{"formula": "tetragonal Pt2TaMg", "sg": "P4/mmm, tetragonal", "xc": "r2SCAN", "length of lattice vector a [Å]": 2.876, "c-axis lattice parameter [Å]": 7.651, "ρ [g/cm³]": 15.62, "mean nearest-neighbour distance [Å]": 2.783, "smallest interatomic separation [Å]": 2.775}
{"formula": "triclinic Zn12SiGe5O24", "sg": "P1, triclinic", "xc": "rigid-ion Morse (force field)", "remark": "doubtful: the cell isn't fully relaxed", "G_Hill [GPa]": 33.09, "Young's modulus E in the Hill approximation [GPa]": 91.35, "highest Γ-point phonon frequency of the simulation cell [cm^-1]": 890.2, "mixing energy relative to Zn2SiO4 and Zn2GeO4 in the R-3 structure [meV/atom]": 1.639, "ν (Hill average)": 0.380, "longitudinal sound speed in the polycrystalline material [km s⁻¹]": 6.029}